First-principles data

CdNiGe2O4 (space group Cm) by rev-vdW-DF2 => volume 12.4 Å³ per atom
Ga1 Mo3 Sn1 Zr3 (space group R3), external pressure of 3 GPa by DFT-PBEsol => volume strain εV -1.803 %
Co2 Fe3 Ni1 (space group Cmmm), (001)-plane biaxial strain: -1% by EAM (force field) (remark: doubtful: it relaxed to a cell whose proportions differ from the given one's by over 8%) => strain-induced change in total energy 0.701 meV per atom, average of the two in-plane principal stresses (tension taken as positive) -0.963 GPa
Br1 Cl2 K3 (space group P-6m2), P-6m2 configuration, 19% heteroatomic pairs by DFT (LDA) (remark: doubtful: it includes the strain energy of another functional's geometry) => energy relative to the P-6m2 ordering with 38% unlike pairs -1.829 meV per atom
Nb1 O5 V1 (space group Cc), +3% uniaxial deformation along [001] by DFT-PBE (remark: doubtful) => electron effective mass 1.63 m₀
Sn2PtS4Se2, sheet, -0.8% biaxial strain in its plane by DFT-r2SCAN => calculated smallest direct gap 2.051 eV
Mg1 Re1 S6 Sr2 (space group Fm-3m) by MACE-MPA-0 (machine-learned potential) (remark: without LO-TO splitting) => ω_max(Γ) 418 cm^-1
Hf2 Si4 Ti1 Zr1 (space group Pm), under biaxial strain of +1.6% in the (010) plane, other dimensions fixed by PET-OMAD-S (machine-learned potential) => strain-induced change in total energy 8.289 meV per atom, average of the two in-plane principal stresses (tension taken as positive) 4.891 GPa
purple plague (AuAl₂), +0.75% uniaxial deformation along [001] by DFT-PBE => density of states within about 0.2 eV of the Fermi energy 0.308 states/eV per atom, avg. Fermi velocity vF 10.88 10⁵ m/s, strain-induced change in total energy 0.225 meV per atom, longitudinal stress in uniaxial tension (+) or compression (−) 0.517 GPa
Sn2Ge2SSe3 (space group Pm), +2.25% shear strain between [001] and [100] by B3LYP => calculated smallest direct gap 2.029 eV
Cd7ZnSe8 (space group P3m1) by Stillinger-Weber (force field) => volume 27.0 Å³ per atom
ordered Si₀.₅Sn₀.₅ (space group P3m1), (0001)-plane biaxial strain: -1.5% by DFT-PBE => volume 27.3 Å³ per atom